Computed values

## hydroxylated monoclinic ZrO2(-111), with 4.5 bridging OH per nm², surface Zr atom (bonded to 6 O, and to S of the adsorbate; 1.3 Å below the adsorbate-free surface's top heavy atom) beside intact adsorbed BuSH, coverage 0.75 per nm²
r²SCAN ΔSCF on r²SCAN+rVV10 geometries results
remark: its lab check passed, but had no case like this; its calibration, in a metal, may not carry over; at best metastable, as a reacted form is lower; a bond of the surface opens; less sure for a transition metal in a compound
Zr 3d5/2 binding energy (referenced to the vacuum level of the adsorbate-free surface, calibrated to one measured line): 186.25 eV